Calculated properties

r²SCAN run on cubic C1 Mg1 N3 Zr3 in No. 221 finished: formation energy = -1.59 eV/atom
r²SCAN run on Hg3UO6 in R-3 finished: formation energy = -1.49 eV/atom
r²SCAN run on Li5Zn2Ni3In5O15 in Imm2 finished: formation energy = -1.72 eV/atom
r²SCAN run on cubic Hg3 Mg1 in No. 221 finished: formation energy = -0.07 eV/atom